First-principles data

A barium–vacancy defect pair (Ba(Hf)–V(O)) in baddeleyite-type HfO₂ (charge -1, spin 1/2, on the O site with 3 Hf at a mean 2.08 Å, about C1 symmetry, nucleus: Hf with 7 O at 2.03 to 2.26 Å, 3.5 Å from the atom with the most spin) was studied in PBEsol on HSE06 geometries, where its net spin on the atom (in its Voronoi cell) equals 0.009 electrons.

Within DD-PBE0 on HSE06 geometries, a phosphorus–vacancy defect pair (P(Si)–V(Si)) in 3C-SiC in F4̄3m (3C polytype, charge 0, spin 3/2, about Cs symmetry, nucleus: Si with 4 C at 1.84 to 1.90 Å, 1.84 Å from the atom with the most spin) is found to have a net spin on the atom (in its Voronoi cell) of 0.011 electrons.